First-principles data

compound	case	method	remark	log10 of the uptake rate on Mo(110) over that on aminated cristobalite (150 °C)	log10 of the uptake rate on Mo(110) over that on aminated cristobalite (250 °C)	log10 of the uptake rate on Mo(110) over that on aminated cristobalite (350 °C)
bare Mo(110) versus α-cristobalite SiO2(101) with 4.9 NH2 per nm²	initial uptake of Mo(CO)6 with no inhibitor, precursor at 10 Pa	transition-state theory on r2SCAN+rVV10 (no better than guessing on published processes)	this method missed its lab check on sticking probabilities; first steps on ideal surfaces, not a film's selectivity; the slab has a lower form; this approach missed its lab check on selectivity; uptake on Mo(110) may be too high	12.1	10.6	9.5